crystal & space group & system & theory & remark & result \\
\hline
TiNb$_5$C$_3$N$_3$ & #8 & - & DFT-r2SCAN & - & calculated E$_g$ 0.00 eV \\
Sc3InGa2N6 & Cm & - & r2SCAN+rVV10 & doubtful: it includes the strain energy of another functional's geometry & ΔH$_f$ -1.18 eV/atom \\
InAlSb2 & Cm & +0.75% biaxial strain in the (010) plane & HSE06@PBE & - & calculated smallest direct gap 1.040 eV \\
Ag3Cu3Sn2 & Pmm2 & +2% biaxial strain in the (001) plane, other dimensions held & MACE-MPA-0 (machine-learned potential) & - & total energy per atom referenced to zero strain 6.890 meV per atom; average in-plane normal stress (+ tensile, − compressive) 3.034 GPa \\
calcium wolframate & #141 & - & DFT-r2SCAN & - & calculated E$_g$ 4.92 eV \\
MgY2NiCu & Cmmm & - & optB86b-vdW & - & calculated E$_g$ 0.00 eV \\
yttrium nickelate & #161 & in the unit cell of BiNiO$_3$ & DFT-PBEsol & - & avg. NN distance r$_{NN}$ 2.025 Å; average distance from the Y site to its 6 nearest neighbors 2.334 Å \\
GeSi$_7$ & #215 & -2.25% (001) biaxial strain & Tersoff (force field) & - & lowest Γ-point phonon frequency excluding acoustic modes (imaginary reported as negative) 195.3 cm⁻¹ \\
Ga$_2$TeSe & #187 & - & PBE+D3(BJ) & without LO-TO splitting & highest phonon wavenumber at q = 0 (without LO–TO splitting) 294 cm⁻¹ \\
SnSi$_7$ & #215 & - & PET-MAD-S 1.6 (machine-learned potential) & - & theoretical Vickers hardness (H$_v$, empirical model) 7.086 GPa; longitudinal wave speed c$_L$ in a polycrystal 6.861 km/s; isotropic aggregate V$_S$ 3.954 km/s; Debye temperature from elastic constants 467.9 K \\
cobalt sulfoantimonide & #198 & uniaxial strain ∥ [001]: -1% & DFT-PBE & doubtful & orientationally averaged effective hole mass (harmonic average) 0.508 m_0 \\
KScSTe & #25 & - & DFT-PBEsol & - & ΔH$_f$ -1.24 eV/atom \\
SnPtS3Se & P3m1 & -2.4% biaxial strain in the (0001) plane, other dimensions held & PBE+D3(BJ) & - & lowest Γ-point phonon frequency excluding acoustic modes (imaginary reported as negative) 30.50 cm⁻¹ \\
ZrTiSeS3O2 & - & sheet, +4% biaxial strain in its plane & DFT-PBEsol & - & orientationally averaged effective hole mass (harmonic average) 0.412 m_0; total energy per atom referenced to zero strain 23.37 meV per atom; average in-plane stress σ$_{2D}$ (+ tensile, − compressive) 4.361 N/m \\
β-zirconium chloronitride & - & -1.5% (0001) biaxial strain & DFT-r2SCAN & - & orientationally averaged effective hole mass (harmonic average) 0.876 m_0 \\
w-BN & P63mc & +3% uniaxial strain along [0001], other dimensions held & DFT (LDA) & - & orientationally averaged effective hole mass (harmonic average) 0.737 m_0; total energy per atom referenced to zero strain 16.36 meV per atom; uniaxial stress (tension positive) 29.26 GPa \\
Ba$_2$TiSnO$_6$ & #25 & -0.75% (001) biaxial strain & rigid-ion Morse (force field) & doubtful & average volume per atom 13.3 Å³ per atom \\
copper monoxide & - & free-standing 2D crystal, -1.2% in-plane uniaxial strain perpendicular to the shortest lattice vector & revPBE & - & electron work function 4.58 eV \\
LiWO3 & R-3c & on the lattice of LiOsO3 & DFT-PBEsol & - & single-crystal elastic constant C33 274.6 GPa; single-crystal elastic constant C44 113.2 GPa \\
CsAu$_2$Br$_3$ & #63 & - & optB88-vdW & - & orientationally averaged effective hole mass (harmonic average) 1.087 m_0 \\
AuGaSSe & I212121 & - & PW91 & - & average volume per atom 23.6 Å³ per atom \\
alpha-zirconium & - & -3% (10-10) biaxial strain & DFT-PBE & - & density of states N(E) averaged over approximately E$_F$ ± 0.2 eV 1.102 states/eV per atom; total energy per atom referenced to zero strain 20.32 meV per atom; average in-plane normal stress (+ tensile, − compressive) -4.416 GPa \\
Rb$_2$BrI & #123 & in the unit cell of Cs$_2$BrI & DFT-PBE & - & avg. NN distance r$_{NN}$ 3.901 Å; average distance from the Rb site to its 14 nearest neighbors 4.187 Å \\
CuScSn$_2$O$_6$ & #146 & - & MACE-MPA-0 (machine-learned potential) & - & lowest Γ-point phonon frequency excluding acoustic modes (imaginary reported as negative) 84.76 cm⁻¹ \\
Li$_2$TaNbS$_6$ & #146 & -1% (0001) biaxial strain & HSE06@PBE & - & calculated E$_g$ 1.72 eV \\
AgGaTeSe & #6 & - & DFT-PBEsol & - & average volume per atom 22.2 Å³ per atom \\
HfSnS$_4$ & #164 & under uniaxial strain of +1.6% in the [11-20] direction, other dimensions fixed & r2SCAN+D3(BJ) & - & calculated smallest direct gap 2.068 eV \\
W$_3$Pt & #221 & - & DFT (LDA) & - & average volume per atom 15.1 Å³ per atom \\
MgCd$_5$Te$_6$ & #156 & - & PET-OMAD-S+D3(BJ) (machine-learned potential) & - & lowest Γ-point phonon frequency excluding acoustic modes (imaginary reported as negative) 16.38 cm⁻¹ \\
ZrNbO4 & R-3m & -2.25% uniaxial strain along [11-20] & DFT-PBE & - & density of states N(E) averaged over approximately E$_F$ ± 0.2 eV 0.909 states/eV per atom; total energy per atom referenced to zero strain 2.774 meV per atom; uniaxial stress (tension positive) -3.472 GPa \\
vacancy-ordered double perovskite cesium chlorostannate & - & -1.2% (001) biaxial strain & vdW-DF-cx & doubtful & orientationally averaged effective hole mass (harmonic average) 1.573 m_0 \\
Mg$_2$CdHg$_2$Te$_5$ & #119 & -3% (110) biaxial strain & PET-MAD-S 1.6 (machine-learned potential) & - & total energy per atom referenced to zero strain 6.684 meV per atom; average in-plane normal stress (+ tensile, − compressive) -1.125 GPa \\